First-principles data

LuTeO3F (P2_1/m); r²SCAN shifted to the HSE06 gap; static refractive index n(0): 1.80; high-frequency dielectric constant: 3.25; n(589 nm): 1.84; static electronic birefringence: 0.177; Δn(589 nm): 0.194; Abbe number: 34
MoV14Ta (Cmmm); DFT (r2SCAN); V/N: 13.9 Å³/atom
Pd2FeV (P4/mmm); DFT (r2SCAN); lightness in the CIE L*a*b* color space: 84; a*: -1; b* coordinate in CIELAB colour space: 1; C*ab: 1
AgZr4N2 (Cmcm); DFT (r2SCAN); density of states at the Fermi energy: 0.35 per eV per atom